Computed values

We ran r2SCAN+rVV10 on PaHSeBr (R3m, rhombohedral) and found that its interband ε2 at 0.5 eV is 5.8, its interband ε2 at 0.75 eV is 3.0, its interband ε2 at 1 eV is 2.0, its interband ε2 at 1.25 eV is 1.5, its interband ε2 at 1.5 eV is 1.0 and its interband ε2 at 2 eV is 0.14.

We ran r2SCAN on YMo2Ga2 (I4/mmm, tetragonal) and found that its interband ε2 at 0.5 eV is 18, its interband ε2 at 0.75 eV is 15, its interband ε2 at 1 eV is 22, its interband ε2 at 1.25 eV is 30, its interband ε2 at 1.5 eV is 31 and its interband ε2 at 2 eV is 27.

When Ca3Au4Sn2 (C2/m, monoclinic) is calculated with r2SCAN, the interband ε2 at 0.5 eV is 52, the interband ε2 at 0.75 eV is 31, the interband ε2 at 1 eV is 26, the interband ε2 at 1.25 eV is 25, the interband ε2 at 1.5 eV is 19 and the interband ε2 at 2 eV is 15.

We ran r2SCAN on MgTiPdZn (F-43m, cubic) and found that its interband ε2 at 3 eV is 9.3 and its interband ε2 at 5 eV is 13.

We ran r2SCAN on La3Mg2Au3Al (Amm2, orthorhombic) and found that its interband ε2 at 3 eV is 8.6 and its interband ε2 at 5 eV is 6.7.

We ran r2SCAN on Ti3TaSn2 (Cmmm) and found that its interband ε2 at 3 eV is 15 and its interband ε2 at 5 eV is 11.

When BaPd5Si3 (Cmcm, orthorhombic) is calculated with r2SCAN, the interband ε2 at 0.5 eV is 57, the interband ε2 at 0.75 eV is 50, the interband ε2 at 1 eV is 35, the interband ε2 at 1.25 eV is 28, the interband ε2 at 1.5 eV is 24 and the interband ε2 at 2 eV is 15.

When MnCoNiZn (F-43m) is calculated with r2SCAN, the interband ε2 at 0.5 eV is 45, the interband ε2 at 0.75 eV is 22, the interband ε2 at 1 eV is 15, the interband ε2 at 1.25 eV is 17, the interband ε2 at 1.5 eV is 22 and the interband ε2 at 2 eV is 25.

We ran r2SCAN on Ti2CuH2 (I4/mmm, tetragonal) and found that its interband ε2 at 3 eV is 9.4 and its interband ε2 at 5 eV is 5.5.

When NiAs-type NbS (P63/mmc) is calculated with r2SCAN, the interband ε2 at 0.5 eV is 63, the interband ε2 at 0.75 eV is 43, the interband ε2 at 1 eV is 38, the interband ε2 at 1.25 eV is 21, the interband ε2 at 1.5 eV is 21 and the interband ε2 at 2 eV is 19.

When ordered Zn3In0.25Ga1.75 (R-3m, rhombohedral) is calculated with r2SCAN, the interband ε2 at 3 eV is 6.9 and the interband ε2 at 5 eV is 1.4.

When Cu3SeS2 (Cmcm, orthorhombic) is calculated with r2SCAN, the interband ε2 at 0.5 eV is 11, the interband ε2 at 0.75 eV is 4.3, the interband ε2 at 1 eV is 4.4, the interband ε2 at 1.25 eV is 4.2, the interband ε2 at 1.5 eV is 2.0 and the interband ε2 at 2 eV is 2.0.

When Hf2RuRh (Pmma, orthorhombic) is calculated with r2SCAN, the interband ε2 at 0.5 eV is 66, the interband ε2 at 0.75 eV is 30, the interband ε2 at 1 eV is 19, the interband ε2 at 1.25 eV is 18, the interband ε2 at 1.5 eV is 15 and the interband ε2 at 2 eV is 14.

We ran r2SCAN on Ir2NiGe (Fmmm) and found that its interband ε2 at 0.5 eV is 77, its interband ε2 at 0.75 eV is 67, its interband ε2 at 1 eV is 53, its interband ε2 at 1.25 eV is 52, its interband ε2 at 1.5 eV is 44 and its interband ε2 at 2 eV is 26.

When Sc3ZrAg2 (P4/mmm, tetragonal) is calculated with r2SCAN, the interband ε2 at 0.5 eV is 63, the interband ε2 at 0.75 eV is 36, the interband ε2 at 1 eV is 32, the interband ε2 at 1.25 eV is 31, the interband ε2 at 1.5 eV is 17 and the interband ε2 at 2 eV is 12.

When Pd3Au7 (C2/m) is calculated with r2SCAN, the interband ε2 at 3 eV is 11 and the interband ε2 at 5 eV is 5.0.

When Ca2Rh3P3 (Pmmn) is calculated with r2SCAN, the interband ε2 at 0.5 eV is 51, the interband ε2 at 0.75 eV is 32, the interband ε2 at 1 eV is 26, the interband ε2 at 1.25 eV is 23, the interband ε2 at 1.5 eV is 21 and the interband ε2 at 2 eV is 17.

We ran r2SCAN on La2Pt2Au (P4/mbm, tetragonal) and found that its interband ε2 at 3 eV is 13 and its interband ε2 at 5 eV is 8.0.

We ran r2SCAN+rVV10 on Sr3PdSn3Bi2 (P-62m, hexagonal) and found that its interband ε2 at 3 eV is 10 and its interband ε2 at 5 eV is 7.3.

When TiNbMoGa (P4mm, tetragonal) is calculated with r2SCAN, the interband ε2 at 0.5 eV is 43, the interband ε2 at 0.75 eV is 46, the interband ε2 at 1 eV is 45, the interband ε2 at 1.25 eV is 40, the interband ε2 at 1.5 eV is 34 and the interband ε2 at 2 eV is 32.

We ran r2SCAN on BaRh3In2 (P6/mmm, hexagonal) and found that its interband ε2 at 3 eV is 6.7 and its interband ε2 at 5 eV is 4.7.

When Zr4CuGa3 (Pmm2, orthorhombic) is calculated with r2SCAN, the interband ε2 at 0.5 eV is 52, the interband ε2 at 0.75 eV is 38, the interband ε2 at 1 eV is 31, the interband ε2 at 1.25 eV is 20, the interband ε2 at 1.5 eV is 19 and the interband ε2 at 2 eV is 10.

We ran r2SCAN on HfZr2Rh5 (Pbam, orthorhombic) and found that its interband ε2 at 3 eV is 20 and its interband ε2 at 5 eV is 14.

We ran r2SCAN+rVV10 on BaAg2SbTe4 (I222, orthorhombic) and found that its interband ε2 at 0.5 eV is 4.1, its interband ε2 at 0.75 eV is 3.9, its interband ε2 at 1 eV is 7.5, its interband ε2 at 1.25 eV is 7.4, its interband ε2 at 1.5 eV is 11 and its interband ε2 at 2 eV is 9.8.